1. amorphous InGaZnO4 (cooled at 270 K/ps), nearest metal to an H on metal at an O vacancy holding one H (charge -1; with two electrons trapped on metals): r2SCAN meta-GGA (remark: such values missed their lab check; a learned potential made the glass; most sites may ionize in a larger cell; most sites include a lasting rearrangement of the glass; most sites are probably less stable than at charge +1) average absolute value of e²qQ/h (C_Q) for ⁶⁷Zn at 7 such sites occupied by zinc 25.3 MHz, unsigned ⁶⁷Zn QCC (C_Q), min. over 7 Zn sites 16.8 MHz, maximum magnitude of the ⁶⁷Zn quadrupolar coupling constant C_Q over 7 sites where that atom is Zn 43.6 MHz, ⁶⁷Zn NQCC (C_Q) magnitude scatter (1σ, N = 7 Zn sites) 10.0 MHz